formula; symmetry; functional; result
I3Cl; P-1, no. 2; r2SCAN+D4; density 4.35 g/cm^3
AgMoF8; P4/n; r2SCAN+U; "density 4.50 g/cm^3; E_hull (compound itself excluded from the hull) 113 meV atom⁻¹"